Computed values

ordered Na0.75Li0.25I (space group Cmmm), zinc substitutional on sodium (Zn(Na)) (site 2 of 2), 1 in every 12 substituted; HSE06; a-axis lattice constant: 9.016 Å; b: 12.72 Å; c-axis length: 4.492 Å; ⟨d⟩ from the doped site to its 6 NNs: 3.148 Å; ΔV_atom/V_atom: -0.454 %
La3Pt2Ge4 (space group C2/m); r2SCAN; a-axis lattice constant: 11.45 Å; b: 4.347 Å; c-axis length: 8.561 Å; crystallographic density Dx: 8.710 g/cm³; mean distance to the closest neighbouring atom: 2.719 Å; β angle of the conventional unit cell: 100.8 degrees
Cs2NbClI5 (space group I4mm), fluorine substitutional on chlorine (F(Cl)), 1 in every 4 substituted; r2SCAN; a-axis lattice constant: 8.308 Å; c-axis length: 11.21 Å; mean separation between the doped site and its nearest neighbour (NN): 1.876 Å; ΔV_atom/V_atom: 0.437 %
MgO (space group Fm-3m), Na substituting for Mg, 1 in 16; r2SCAN; a-axis lattice constant: 4.217 Å; ⟨d⟩ from the doped site to its 6 NNs: 2.210 Å; ΔV_atom/V_atom: 1.597 %
Sc2Pt5Ge (space group Pbam); r2SCAN; a-axis lattice constant: 5.649 Å; b: 11.29 Å; c-axis length: 4.006 Å
HfTi7C2N2 (space group Pmm2), phosphorus substitutional on carbon (P(C)) (site 2 of 2), 1 in every 8 substituted; r2SCAN; a-axis lattice constant: 3.135 Å; b: 7.061 Å; c-axis length: 7.233 Å; ⟨d⟩ from the doped site to its 6 NNs: 2.308 Å; ΔV_atom/V_atom: 1.979 %
chalcopyrite ZnSnAs2, tungsten substitutional on zinc (W(Zn)), W doping level: 10%; r2SCAN; a-axis lattice constant: 5.873 Å; c-axis length: 11.81 Å; ⟨d⟩ from the doped site to its 4 NNs: 2.419 Å; ΔV_atom/V_atom: 0.688 %
Ti2WCuAl8 (space group Amm2), silicon substitutional on aluminum (Si(Al)) (next to 6 Al, 2 Cu, 2 Ti and 2 W), 1 in every 24 substituted; r2SCAN; a-axis lattice constant: 7.979 Å; b: 3.856 Å; c-axis length: 11.75 Å; ⟨d⟩ from the doped site to its 12 NNs: 2.758 Å; ΔV_atom/V_atom: -0.481 %
La3Pd2Ag (space group R-3c); r2SCAN; a-axis lattice constant: 7.778 Å; c-axis length: 19.66 Å; crystallographic density Dx: 7.134 g/cm³; mean distance to the closest neighbouring atom: 2.925 Å; min. internuclear distance: 2.832 Å
CaW2B6 (space group Immm), carbon substitutional on boron (C(B)) (8-fold site), 1 in every 18 substituted; r2SCAN; a-axis lattice constant: 3.084 Å; b: 7.121 Å; c-axis length: 8.454 Å; ⟨d⟩ from the doped site to its 2 NNs: 1.595 Å; ΔV_atom/V_atom: -0.753 %
Ca2YCu4Ge4 (space group C2/m), strontium substitutional on calcium (Sr(Ca)), 1 in every 6 substituted; r2SCAN; a-axis lattice constant: 7.923 Å; b: 13.93 Å; c-axis length: 4.260 Å; ⟨d⟩ from the doped site to its 12 NNs: 3.092 Å; ΔV_atom/V_atom: 1.323 %
LaScGa2 (space group P4/mmm), barium substitutional on lanthanum (Ba(La)), 1 in every 8 substituted; r2SCAN; a-axis lattice constant: 3.566 Å; c-axis length: 7.148 Å; ⟨d⟩ from the doped site to its 14 NNs: 3.428 Å; ΔV_atom/V_atom: 1.226 %
Mn2Co21B6 (space group Fm-3m), zinc substitutional on cobalt (Zn(Co)) (3-fold site), 1 in every 21 substituted; r2SCAN; a-axis lattice constant: 10.46 Å; ⟨d⟩ from the doped site to its 3 NNs: 2.200 Å; ΔV_atom/V_atom: 1.337 %
Co5Ni2Ga (space group Amm2), cadmium substitutional on gallium (Cd(Ga)), 1 in every 4 substituted; r2SCAN; a-axis lattice constant: 4.081 Å; b: 4.951 Å; c-axis length: 8.844 Å; ⟨d⟩ from the doped site to its 12 NNs: 2.571 Å; ΔV_atom/V_atom: 1.745 %
LiZnPO4 (space group I-4), As substituting for P, 1 in 5; r2SCAN; a-axis lattice constant: 4.730 Å; c-axis length: 7.493 Å; ⟨d⟩ from the doped site to its 4 NNs: 1.698 Å; ΔV_atom/V_atom: 1.809 %
Sr2CoO2Cl2 (space group I4/mmm), aluminum substitutional on cobalt (Al(Co)), 1 in every 5 substituted; r2SCAN; a-axis lattice constant: 4.040 Å; c-axis length: 15.22 Å; ⟨d⟩ from the doped site to its 4 NNs: 1.851 Å; ΔV_atom/V_atom: -0.026 %
PtPd3Al3Ge (space group R3); r2SCAN; a-axis lattice constant: 6.934 Å; c-axis length: 8.412 Å
Sr2Ca2SbBiO (space group I4mm), phosphorus substitutional on bismuth (P(Bi)), 1 in every 5 substituted; HSE06; a-axis lattice constant: 4.779 Å; c-axis length: 16.98 Å; ⟨d⟩ from the doped site to its 9 NNs: 3.259 Å; ΔV_atom/V_atom: -1.961 %
NbNi2 (space group I4/mmm); r2SCAN; a-axis lattice constant: 3.159 Å; c-axis length: 7.813 Å; crystallographic density Dx: 8.959 g/cm³; mean distance to the closest neighbouring atom: 2.583 Å; min. internuclear distance: 2.581 Å
CaAu2Zn2Ga2 (space group R-3m), Ag substituting for Au, 12.5% Ag; r2SCAN; a-axis lattice constant: 4.373 Å; c-axis length: 24.42 Å; ⟨d⟩ from the doped site to its 7 NNs: 2.652 Å; ΔV_atom/V_atom: 0.104 %
rhombohedral perovskite BiAlO3, calcium substitutional on bismuth (Ca(Bi)), 1 in every 8 substituted; r2SCAN; a-axis lattice constant: 5.352 Å; c-axis length: 13.20 Å; ⟨d⟩ from the doped site to its 6 NNs: 2.461 Å; ΔV_atom/V_atom: -1.590 %
Ba12Ni4SiO15 (space group C2); HSE06; a-axis lattice constant: 13.72 Å; b: 7.954 Å; c-axis length: 12.25 Å
HgSbP (space group P3m1), sulfur substitutional on phosphorus (S(P)), 1 in every 24 substituted; r2SCAN; a-axis lattice constant: 3.868 Å; c-axis length: 5.785 Å; ⟨d⟩ from the doped site to its 6 NNs: 2.917 Å; ΔV_atom/V_atom: -0.727 %
La3Pt2Zn4 (space group C2/m); r2SCAN; a-axis lattice constant: 11.21 Å; b: 4.420 Å; c-axis length: 8.653 Å
In2Al3As2Sb3 (space group Cm), tin substitutional on arsenic (Sn(As)) (next to 1 Al and 3 In), 1 in every 6 substituted; r2SCAN; a-axis lattice constant: 7.573 Å; b: 4.377 Å; c-axis length: 17.97 Å; ⟨d⟩ from the doped site to its 4 NNs: 2.723 Å; ΔV_atom/V_atom: 1.585 %
Ga2SSeTe (space group Cc); r2SCAN; a-axis lattice constant: 11.81 Å; b: 6.961 Å; c-axis length: 7.679 Å; crystallographic density Dx: 4.651 g/cm³; mean distance to the closest neighbouring atom: 2.349 Å; β angle of the conventional unit cell: 121.2 degrees
Ba2RuFeO6 (space group Fm-3m), iridium substitutional on iron (Ir(Fe)), 1 in every 4 substituted; PBEsol (remark: not the ground state); a-axis lattice constant: 7.949 Å; ⟨d⟩ from the doped site to its 6 NNs: 1.996 Å; ΔV_atom/V_atom: 0.418 %
Pd3Bi3Sb (space group R-3), lead substitutional on bismuth (Pb(Bi)), 1 in every 12 substituted; PBEsol; a-axis lattice constant: 8.194 Å; c-axis length: 16.78 Å; ⟨d⟩ from the doped site to its 5 NNs: 2.935 Å; ΔV_atom/V_atom: -0.127 %
V4Ru4Ir5 (space group I4/m); r2SCAN; a-axis lattice constant: 9.695 Å; c-axis length: 3.790 Å; crystallographic density Dx: 14.63 g/cm³; mean distance to the closest neighbouring atom: 2.632 Å; min. internuclear distance: 2.622 Å
ZrTiPdIn (space group P4mm); r2SCAN; a-axis lattice constant: 3.053 Å; c-axis length: 7.993 Å; crystallographic density Dx: 8.030 g/cm³; mean distance to the closest neighbouring atom: 2.837 Å; min. internuclear distance: 2.700 Å
HfPt2S3Se3, sheet; r2SCAN; a-axis lattice constant: 3.651 Å; b: 18.31 Å; distance between the outermost atomic planes: 3.259 Å
SrCaGaSi (space group Amm2), La substituting for Ca, 1 in 7; r2SCAN; a-axis lattice constant: 4.161 Å; b: 4.597 Å; c-axis length: 11.48 Å; ⟨d⟩ from the doped site to its 7 NNs: 3.232 Å; ΔV_atom/V_atom: 0.563 %